Calculations on lead cadmium tin sulfide (Pb₂CdSn₂S₅) [No. 166] with DFT-PBEsol yield a G_VRH of 26.02 GPa, a Young's modulus E in the Hill approximation of 68.79 GPa, a C11 of 96.39 GPa, a C12 of 47.81 GPa, a C13 of 50.49 GPa and a C33 of 88.71 GPa.

Calculations on strontium oxide (SrO₃) [No. 41] with MACE-MPA-0 (machine-learned potential) (remark: doubtful: it relaxed to a cell whose proportions differ from the given one's by over 8%) yield a G_VRH of 19.18 GPa, a Young's modulus E in the Hill approximation of 52.08 GPa, a Hill-averaged Poisson ratio of 0.358, a v_L (polycrystal) of 4.768 km s⁻¹, an isotropic aggregate V_S of 2.245 km s⁻¹ and a Debye temperature from elastic wave velocities of 306.4 K.

With MACE-MPA-0 (machine-learned potential), we obtain for Mg2ZnCdSe4 [I-4] a G_VRH of 18.16 GPa, a Young's modulus E in the Hill approximation of 48.20 GPa, a C11 of 60.12 GPa, a C12 of 39.21 GPa, a C13 of 39.64 GPa and a C33 of 61.00 GPa.

Calculations on ordered HgS₀.₂₅Te₀.₇₅ [No. 25] with DFT-PBEsol yield a G_VRH of 13.74 GPa, a Young's modulus E in the Hill approximation of 37.41 GPa, a Hill-averaged Poisson ratio of 0.361, a v_L (polycrystal) of 2.829 km s⁻¹, an isotropic aggregate V_S of 1.320 km s⁻¹ and a Debye temperature from elastic wave velocities of 139.3 K.

Calculations on Cs₂AcLaSe₃S [No. 6] with PET-MAD-S 1.6 (machine-learned potential) yield a G_VRH of 20.26 GPa, a Young's modulus E in the Hill approximation of 50.70 GPa, a highest zone-center phonon frequency of the computed cell of 202.7 cm⁻¹, a mixing energy relative to Cs₂AcLaS₄ and Cs₂AcLaSe₄ in the P2/m structure of 6.899 meV per atom, a Hill-averaged Poisson ratio of 0.251 and a v_L (polycrystal) of 3.434 km s⁻¹.

With MACE-MPA-0+D3(BJ) (machine-learned potential), we obtain for Sr₂ZnSeO₆ [No. 225] a G_VRH of 78.04 GPa, a Young's modulus E in the Hill approximation of 196.9 GPa, a C11 of 217.1 GPa, a C12 of 97.75 GPa, a C44 of 93.38 GPa and a highest zone-center phonon frequency of the computed cell of 674.9 cm⁻¹.

Calculations on SrSn₂Br₅Cl [No. 8] with DFT-PBEsol yield a G_VRH of 7.37 GPa, a Young's modulus E in the Hill approximation of 19.48 GPa, a Hill-averaged Poisson ratio of 0.321, a v_L (polycrystal) of 2.549 km s⁻¹ and an isotropic aggregate V_S of 1.308 km s⁻¹.

With DFT-PBEsol, we obtain for Ag₂HgSiS₂Se₂ [No. 42] a G_VRH of 16.27 GPa, a Young's modulus E in the Hill approximation of 44.83 GPa, a Hill-averaged Poisson ratio of 0.378, a v_L (polycrystal) of 3.742 km s⁻¹, an isotropic aggregate V_S of 1.657 km s⁻¹ and a Debye temperature from elastic wave velocities of 194.8 K.